HSE06 on r²SCAN geometries predicts that an O atom (neighbours In at 2.12 Å (which has 4 O), In at 2.16 Å (5 O), In at 2.19 Å (5 O), In at 2.55 Å (5 O); 2.62 Å from the defect) at interstitial H (charge -1; as H on metal; nearest metals In at 1.8 Å, In at 2.0 Å, In at 2.8 Å, In at 3.2 Å and In at 3.3 Å) in In2O3 (amorphous) (remark: such values missed their lab check; a learned potential made the glass; usually not the lowest form at this charge) has a nuclear quadrupole coupling constant C_Q of ¹⁷O of 3.89 MHz and a quadrupolar asymmetry parameter η_Q of 0.41.

HSE06 on r²SCAN geometries predicts that an O atom (bonded to 2 In, 1 Ga and 1 Zn; 3.08 Å from the defect) at an O vacancy (charge 0; the missing O was bonded to 1 In, 1 Ga and 1 Zn; nearest metals In at 1.4 Å, Ga at 1.6 Å, Zn at 2.3 Å, Zn at 2.8 Å and Zn at 3.0 Å) in InGaZnO4 (amorphous) (remark: such values missed their lab check; a learned potential made the glass) has a nuclear quadrupole coupling constant C_Q of ¹⁷O of 3.04 MHz.

LAK on r²SCAN geometries gives an O atom (bonded to 4 In at 2.10 to 2.27 Å) in amorphous In-Zn mixed oxide with a molar In-to-Zn ratio of 2:1 (undefected host, quenched structure no. 1) (remark: such values missed their lab check; a learned potential made the glass) a nuclear quadrupole coupling constant C_Q of ¹⁷O of -1.70 MHz.

LAK on r²SCAN geometries gives an O atom (bonded to 2 Ga and 2 Zn; 2.97 Å from the defect) at an O vacancy holding two H (charge 0; as two H on metals; the missing O was bonded to 1 In, 1 Ga and 2 Zn; nearest metals Zn at 1.7 Å, Ga at 1.9 Å, Zn at 2.3 Å, In at 2.4 Å and Zn at 3.5 Å) in a-In–Ga–Zn–O with cation ratio In:Ga:Zn = 1:3:2 (remark: such values missed their lab check; a learned potential made the glass) a nuclear quadrupole coupling constant C_Q of ¹⁷O of -2.51 MHz.